lone Zr in HfO2, 3.2 nm on 1.6 nm of SiO2
functional: VASP (PBEsol, Makov-Payne)
binding energy E_bind: 0.000 eV
base-10 logarithm of the threshold voltage drift in millivolts: -0.389
base-10 logarithm of the gate leakage current density in A·cm⁻²: -4.89
log₁₀ of the random telegraph noise (RTN) in µV: 2.29